Calculated properties

TiF<sub>4</sub>/Si<sub>3</sub>H<sub>8</sub> thermal ALD of TiSi<sub>2</sub> on Si/Ti-terminated C54-TiSi<sub>2</sub>(131) (a < b < c axes), doses: 10 Pa for 2 s then 100 Pa for 10 s, with 5 s purges
functional: a mean-field microkinetic model on rev-vdW-DF2 (worse than guessing on published processes)
remark: this model missed its lab check; some by-products' volatility is assumed; whether it grows is reversed if a metal atom can join or leave the film with one halogen; no growth of TiSi2; that may be false, as this functional puts deposition too far uphill; the outcome rests on a by-product's vapour pressure, which is very unsure
net Si loading per cycle at T = 300 °C: 0.00 atoms/nm²
net Ti loading per cycle at T = 300 °C: 0.00 atoms/nm²

thermal ALD of Ti<sub>5</sub>Si<sub>3</sub> from sequential [Ti(N(CH<sub>3</sub>)<sub>2</sub>)4] and then SiH<sub>2</sub>I<sub>2</sub> pulses on mixed Si/Ti-terminated Ti<sub>5</sub>Si<sub>3</sub>(0001), doses: 10 Pa for 2 s then 100 Pa for 10 s, with 5 s purges
functional: a mean-field microkinetic model on rev-vdW-DF2 (worse than guessing on published processes)
remark: this model missed its lab check; the model has no sink for the precursor's carbon, so any that stays limits growth; no growth of Ti5Si3; that may be false, as this functional puts deposition too far uphill
net Si loading per cycle at T = 100 °C: 0.00 atoms/nm²
net Ti loading per cycle at T = 100 °C: 0.00 atoms/nm²
net Si loading per cycle at T = 200 °C: 0.00 atoms/nm²
net Ti loading per cycle at T = 200 °C: 0.00 atoms/nm²

thermal ALD of ZrSi2 on Si-terminated ZrSi2(021) (axes c < a < b) from ZrCpCl3, then SiH3Cl, doses: 10 Pa for 2 s then 100 Pa for 10 s, with 5 s purges
functional: a mean-field microkinetic model on r²SCAN+rVV10//rev-vdW-DF2 (worse than guessing on published processes)
remark: this model missed its lab check; the model has no sink for the precursor's carbon, so any that stays limits growth; saturation is unsure, as dense layers rebuild the surface; no growth of ZrSi2; that may be false, as this functional puts deposition too far uphill
net Si loading per cycle at T = 200 °C: 0.00 atoms/nm²
net Zr loading per cycle at T = 200 °C: 0.00 atoms/nm²
net Si loading per cycle at T = 300 °C: 0.00 atoms/nm²
net Zr loading per cycle at T = 300 °C: 0.00 atoms/nm²